Calculated properties

## cadmium(II) telluride [F-43m, #216], mode I cleavage on (111), complementary Cd- and Te-terminated surfaces, initial interplanar distance 2.84 Å at the cleavage plane
r²SCAN results
areal density of broken bonds: 5.4 per nm²
longitudinal stiffness coefficient C_nnnn along the plane normal n: 67 GPa

## polar orthorhombic (Pca21) ZrO2 with Ce on 6.25% of the cation sites, stress-free, one quasi-random Zr30Ce2O64 cell, uniform polarization reversal through the tetragonal structure
HSE06 on r2SCAN+rVV10 geometries results
remark: not checked against measurements
energy barrier to polarisation reversal, ΔEb: 32.2 meV per formula unit

## clean (110) surface of tungsten, surface W atom (bonded to 10 W, and to C and Mo of the adsorbate; level with the adsorbate-free surface's top heavy atom; one of 2 alike) beside the adsorbed product of the step Mo(CO)6 → Mo(CO)5* + CO*, adsorbate coverage of 0.88 per nm²
r2SCAN on r2SCAN+rVV10 geometries results
remark: the product may have lower forms
ground-state partial charge on W from Bader analysis: 0.26 e
final-state Bader charge of W, including the core-hole charge: -0.33 e

## aluminium [Fm-3m, #225], Nb_Al at the (111) intrinsic stacking fault, relative to the bulk site
PBEsol on rescaled r2SCAN geometries (VASP) results
remark: not checked against measurements; the reference site may not be converged
segregation energy in a hexagonally stacked layer 1.2 Å from the fault centre: -0.064 eV
E_site at d = 3.5 Å from the fault center (cubic layer): 0.029 eV

## elementary step HCl* → Cl* + H* on O/Mo(110) (O precoverage 10.7 nm⁻²), slab cell with a surface area of 1.12 nm²
harmonic transition-state theory on RPBE//rev-vdW-DF2 results
remark: the layer has a lower arrangement that the search missed; any barrier to entering the layer is left out; the saddle is mainly another motion than the bond's breaking
log10 of the probability of reaction per impinging gas molecule at 300 °C, provided the layer does not block it: -5.0

## amorphous multicomponent oxide with In, Ga and Zn cations in a mole ratio of 2:1:2, O atom (bonded to 2 Ga and 2 Zn at 1.85 to 2.36 Å), undefected host, quenched structure no. 3
HSE06 on r2SCAN geometries results
remark: such values missed their lab check; a learned potential made the glass
electric quadrupole coupling constant C_Q of the O-17 nucleus: 2.71 MHz

## gaseous GaCl2(NH2), name: amidodichlorogallium
ωB97M-V//ωB97X-D3(BJ) results
ionization energy without geometry relaxation: 10.42 eV

## Cl/Cu(111) with 1.5 Cl atoms nm⁻² adsorbed on the originally clean surface, 0.66 nm² slab cell
rev-vdW-DF2//r2SCAN+rVV10 results
remark: r2SCAN+rVV10 missed its lab check on level shifts
work function Φ: 5.14 eV
work function change relative to the unmodified surface: 0.08 eV

## α-quartz SiO2(0001) with 9.7 geminal OH groups per nm², etch step (*O)2SiF(OH) + HCl(g) → (*O)SiClF(OH) + *OH (HCl breaking the Si-O back bond), 1.44 nm² slab cell
r2SCAN+rVV10 results
remark: the saddle covers only part of the step
Bader charge of the reacting O atom at the transition state: -1.53 e
Bader charge of the reacting Si atom at the transition state: 3.30 e
Bader charge of the reacting Cl atom at the transition state: -0.77 e
Bader charge of the reacting H atom at the transition state: 0.65 e

## Ca-doped monoclinic Hf0.5Zr0.5O2 (P21/c) with Ca on 3.12% of cation sites and charge-compensating vacancies on 1.56% of O sites, relaxed lattice parameters and positions (zero stress), one Zr16Hf15CaO63 SQS, no configurational averaging
r²SCAN results
remark: not checked against measurements
tr(ε∞)/3: 4.64

## hafnium zirconate [Pc, #7], hafnium-site aluminum, polar orthorhombic phase, Hf and Zr in alternate (001) planes, charge +1, spin 1, about C1 symmetry, nucleus: O with 1 Al at 1.94 Å, 1 Zr at 2.41 Å and 1 Hf at 2.57 Å, with the most spin
HSE06 results
remark: a lower, rearranged state exists
atomic p spin population ρp (PAW sphere): 0.719 electrons

## indium gallium zinc oxide [P2/m, #10], pair made of an oxygen-site vacancy and zinc-site aluminum, cation-ordered structure, O site coordinated by 3 In + 1 Zn, average distance 2.12 Å, total magnetic moment 1 μB for q = +2 and 0 μB for q = +1, metastable configuration for q = +1
r²SCAN results
remark: one charge is never the lowest (negative U); the pair isn't bound at some charges; such values missed their lab check
Franck–Condon shift dFC in charge state +2, from the geometry of charge state +1: 0.80 eV
SHR in charge state +2, from the geometry of charge state +1: 34
ħω_eff, charge state q = +2, along the +2/+1 configuration coordinate: 18 meV
Franck–Condon shift dFC in charge state +1, from the geometry of charge state +2: 0.57 eV
SHR in charge state +1, from the geometry of charge state +2: 21
ħω_eff, charge state q = +1, along the +2/+1 configuration coordinate: 19 meV

## gas-phase reaction Pt(MeCp)(CH3)3 → Pt(MeCp)(CH3) + C2H6
PBE0-D3(BJ) results
remark: the same calculation in ωB97M-V missed its lab check on main-group barriers
activation enthalpy of an individual reaction step at 298 K: 189.2 kJ mol⁻¹
ΔS‡(298 K, 1 bar), single step: -7 J/(mol K)

## gas-phase reaction ZrMe3 → ZrMe2 + Me
a collision-limit estimate on r2SCAN-D4//PBE0-D3(BJ) results
remark: not checked against measurements; a ground state's spin is unsure
log10 of an upper bound on the high-pressure rate constant in s⁻¹ at 200 °C: -15.8
log10 of an upper bound on the high-pressure rate constant in s⁻¹ at 300 °C: -10.1
log10 of an upper bound on the high-pressure rate constant in s⁻¹ at 400 °C: -6.1

## clean monoclinic ZrO2(-111) surface, F atom (bonded to 2 Zr of the surface) of reacted F2 (split into 2 × F (on Zr)), adsorbate coverage of 0.75 per nm²
PBEsol ΔSCF on r2SCAN+rVV10 geometries results
remark: its lab check passed, but had no case like this; other products may be lower
EB(F 1s) (adsorbate-free surface E_vac = 0, calibrated to one experimental line): 689.72 eV

## the coincidence interface of Al3Sc(111) with Ti(0001), matched at 1:4 surface cells, rotated by 0°, Ti strained by -1.6% and -1.6%
r2SCAN+rVV10 results
remark: the same calculation in r2SCAN missed its lab check; an idealized interface
adhesion work: 3.77 J/m²

## gaseous VO(OH)2⁻, triplet, anion of: dihydroxooxovanadium
ωB97X-D3(BJ) results
minimum V–O distance between central atom and ligand: 1.629 Å
longest center-to-ligand V–O distance: 1.917 Å
minimum bond angle θ(O–V–O): 114 deg
largest angle subtended at V by two O atoms: 123 deg

## (Al, V) co-doped rutile TiO2 with 1 Al and 1 V on Ti sites in 8 formula units, most stable of the configurations considered, sp. gr. P1, a ≤ b (ideal rutile axes), single domain at 0 K, cell fixed at its stress-free shape and volume
PBEsol results
remark: the same calculation in r2SCAN+rVV10 missed its lab check; the cell is polar, so this may be a frozen ferroelectric's response; undoped rutile TiO2 comes out much too soft
mean zero-frequency dielectric permittivity ε(0): 59.3
static k-value in the a direction: 52.2
static permittivity εb: 55.8
static relative permittivity along the c axis: 69.9

## the gas-phase ion-pair formation e⁻ + SnMe3(CH2Ph) → SnMe3⁺ + CH2Ph⁻ + e⁻
ωB97M-V//ωB97X-D3(BJ) results
remark: not checked against measurements
reaction threshold energy from thermochemistry at 0 K: 7.98 eV

## cassiterite (tin(IV) oxide), tin–oxygen divacancy, charge state -2
r²SCAN results
remark: such values missed their lab check, which had only other elements
Sn 3d EB(defective) − EB(pristine) in the initial-state picture for an atom 2.6 Å from the defect centre: -0.33 eV
Sn 3d EB(defective) − EB(pristine) in the initial-state picture for an atom 3.0 Å from the defect centre: 0.13 eV
Sn 3d EB(defective) − EB(pristine) in the initial-state picture for an atom 3.9 Å from the defect centre: -1.48 eV
Sn 3d EB(defective) − EB(pristine) in the initial-state picture for an atom 4.1 Å from the defect centre: -0.95 eV
Sn 3d EB(defective) − EB(pristine) in the initial-state picture for an atom 4.6 Å from the defect centre: -1.00 eV

## a-Al2O3 with Mo(110) top and bottom electrodes, O atom (bonded to 3 Al at 1.76 to 1.82 Å; 4.9 Å into the amorphous Al2O3 from the electrode's outer plane) in a stack
r²SCAN results
remark: one small model of the interface; the stack has a lower, rebuilt form
Bader partial charge q of oxygen (ground state): -1.73 e
on-site electron population difference, core-hole state minus ground state, in bands within ~1 eV of EF: 0.00

## Br/RuAl(110) with 4.0 Br atoms nm⁻² adsorbed on the originally clean surface, reaction 1/2 Br2(g) → Br(surface), 1.00 nm² slab cell
rev-vdW-DF2//r2SCAN+rVV10 results
remark: r2SCAN+rVV10 missed its lab check; r2SCAN+rVV10's magnetism here may be an artefact
integral reaction energy at this coverage, averaged from zero coverage: -2.15 eV
mean energy change of the reaction on going from 1.0 nm⁻² to this coverage: -2.14 eV

## the gas-phase dissociation SiMe(NCO)⁻ → SiMe + NCO⁻
ωB97M-V//ωB97X-D3(BJ) results
remark: not checked against measurements
dissociation energy D_0: 2.14 eV

## Rh self-diffusion along the coincidence interface of Rh(111) with Ti(0001), CSL-type match of 16:13 surface cells, in-plane rotation 13.9°, Ti strain 1.6% and 1.6%
r²SCAN results
remark: this method missed its lab check; an idealized interface; metastable, as the host can rebuild around the defect; a lower path may exist
Rh vacancy migration energy along [-101]: 1.72 eV
Rh vacancy migration energy along [1-21]: 1.72 eV